{"compound": "0.25 ML O(fcc)/Ir(111)-(2×2)", "system": "surface Ir atom (bonded to 9 Ir, and to O of the adsorbate; 1.2 Å below the adsorbate-free surface's top heavy atom) beside intact adsorbed acetone, coverage 0.98 per nm²", "method": "RPBE ΔSCF on r2SCAN+rVV10 geometries", "core-level Ir 4f7/2 binding energy (from the Fermi level, calibrated to one measured line) [eV]": 60.52, "core-level Ir 4f7/2 binding-energy shift (relative to the substrate's own line) [eV]": -0.29}